TaP (Fdd2) by PET-OMat-S (machine-learned potential) -> highest zone-center phonon frequency of the computed cell 399.4 cm-1
HfTa2C3 (P-3m1), (10-10)-oriented surface, 5.5 Å thick layer by WC -> theoretical E_gap 0.00 eV
SiGeN2O (P21) by HSE06@PBE -> theoretical largest energy gap near the Fermi level 5.451 eV, theoretical gap between the highest occupied and lowest unoccupied levels 5.451 eV
Nb2CS2, phosphorus dopant on a sulfur site (P_{S}) in a sheet, dopant: P, 25% by rSCAN -> electronic density of states near the Fermi level (within about 0.4 eV) 0.326 states/eV per atom